First-principles data

Compound; Symmetry; Theory; Calculated band gap E_g [eV]
hafnium titanium vanadium nitride (HfTiVN3); C2/c, monoclinic; RPBE; 0.00
CdSiN2; P3m1, trigonal; HSEsol; 0.42